Calculations on interstitially incorporated Ti in amorphous HfO2 (charge +3, mean over cells' lowest sites) with DFT (r2SCAN) (remark: a learned potential made the glass) yield a net atomic charge of Ti from Bader analysis of 2.01 e and a net spin moment of 1 μ_B.

With rev-vdW-DF2, we obtain for the reaction MoBr* → Mo* + Br* on Si-terminated hexagonal MoSi2(10-11) (remark: this method missed its lab check; no saddle, and the path may rise further) a maximum energy along the proposed reaction path, relative to the adsorbed reactant of 0.75 eV.

Calculations on a Zn atom (bonded to 4 O; 3.80 Å from the defect) at an O vacancy holding two H (charge +2; as one H on metal and a hydroxyl; the missing O was bonded to 2 Ga and 1 Zn; nearest metals Zn at 1.7 Å, Ga at 1.8 Å, Ga at 3.0 Å, Ga at 3.1 Å and Ga at 3.6 Å) in amorphous Ga-Zn oxide (Ga:Zn = 1:1) with LAK on r2SCAN geometries (remark: such values missed their lab check; a learned potential made the glass; includes a lasting rearrangement of the glass) yield a zinc-67 quadrupolar coupling C_Q of 15.2 MHz.

Calculations on GaMe3 adsorbed on α-quartz SiO2(10-10) with 7.6 vicinal silanols per nm² (coverage 0.76 per nm², intact) with ωB97M-V//r2SCAN+rVV10 (remark: the same calculation in r2SCAN+rVV10 missed its lab check) yield an adsorption energy, negative when adsorption is favourable of -0.75 eV.

Calculations on a Si dangling bond (backed by three Si, a centre of the Pb family) with added OH near the interface of Si(110)/SiO2 interface (0.8 Å into the Si from interface 2) with DFT (r2SCAN) (remark: one site in one model; the site was built around H, so may be tight; a lower structure may be missing; not checked against measurements) yield an energy of the passivation reaction with O2 and H2 molecules as atom reservoirs, Fermi level at the mid-gap of Si, exothermic < 0 of -3.95 eV and a passivation reaction energy ΔEr (products minus reactants, H2O source, 1/2 H2 by-product, EF at mid-gap of Si) of -1.46 eV.

Calculations on the reaction H2O → OH* + H* (dissociative adsorption) on clean Pt(111) (1.07 nm² cell) with r2SCAN+rVV10 (remark: this method missed its lab check on barriers; its electronic state is in doubt) yield an Ea (relative to the adsorbed state) of 0.92 eV, an ETS relative to separated reactants of 0.41 eV, a backward reaction barrier of 0.24 eV and a max(Ej − Ei) over all states i and later states j of the reaction path of 0.92 eV.

Calculations on the reaction O-Si(SiCl3)Cl2* + H2O → O-Si(SiCl3)Cl(OH)* + HCl (co-reactant's ligand exchange; following O-H* + Si2Cl6 → O-Si(SiCl3)Cl2* + HCl; the grafted Si is bonded to one O and two OH of the surface; SiCl3 = trichlorosilyl) on hydroxylated α-Al2O3(0001), with 15.3 bridging OH per nm² (1.37 nm² cell) with HSE06-D3(BJ)//r2SCAN+rVV10 (remark: not checked against measurements) yield a binding energy of the reactant to the surface (negative if bound) of -0.74 eV, an E(separated products) − E(separated reactants) of 0.03 eV, a ΔE_rxn (separated reactants → separated products, best site found) of -0.08 eV, a reaction energy from isolated reactants to adsorbed products (before desorption) of -0.43 eV and a desorption energy of the gas-phase product of 0.46 eV.

Calculations on CH4 on beta-Si3N4 (10-10) having 4.5 NH2/nm² plus 4.5 NH/nm² (coverage 0.76 per nm², intact) with r2SCAN+rVV10 yield a deformation energy of the substrate of 0.00 eV, an adsorbate contribution to the deformation energy of 0.00 eV, a ΔE_int of the deformed adsorbate and slab of -0.20 eV, a non-local van der Waals contribution to the adsorption energy of -0.12 eV, a change in zero-point energy upon adsorption of 0.03 eV and a maximum adsorbate vibrational wavenumber (harmonic approximation) of 3140 cm-1.

With rev-vdW-DF2, we obtain for Ir(CO)(ads) → Ir(ads) + CO(ads) on Ir(100) (remark: this method missed its lab check) an Ea from the adsorbed reactant of 0.49 eV.

Calculations on substitutional Be in diamond cubic silicon (Fd-3m, No. 227) (charge -1, spin 1/2, about Cs symmetry, nucleus: Si with 4 Si at 2.36 to 2.37 Å, 5.8 Å from the atom with the most spin) with hybrid DFT (HSE06) (remark: probably depends on the cell's size; the isotropic part lacks core polarization) yield a ²⁹Si A-tensor principal component of least magnitude of -4.70 MHz, a ²⁹Si principal hyperfine coupling constant (intermediate in magnitude) of -4.82 MHz and a largest-magnitude principal component of A(²⁹Si) of -17.8 MHz.

Calculations on the reaction CH2NC* → CHNC* + H* on Al/Ru-terminated RuAl(110) with optB88-vdW//rev-vdW-DF2 (remark: the same calculation in rev-vdW-DF2 missed its lab check; the barrier may be far too high, as the path may not begin at the reactant's lowest pose) yield an Ea from the adsorbed reactant of 0.59 eV.

Calculations on an O atom (neighbours Ga at 1.88 Å (which has 4 O), Ga at 1.91 Å (5 O), Ga at 2.07 Å (5 O)) in amorphous In-Ga oxide (In:Ga = 1:5) (defect-free, quenched sample 3, 1 eV broadening, energy scale calibrated to ZnO's measured peak) with LAK with a full core hole on r2SCAN geometries (remark: such values missed their lab check; a learned potential made the glass) yield an O K-edge XANES onset energy at σ = 0.25 Mb of 532.35 eV, an O K-edge XAS intensity-weighted average energy (IWAE, 528–548 eV) of 538.52 eV, an E_peak (O K-edge XAS, peak 1 of 3) of 534.4 eV, an O K-edge XAS peak position (peak 2 of 3) of 540.1 eV and an oxygen K-edge NEXAFS peak position (3rd peak out of 3) of 545.2 eV.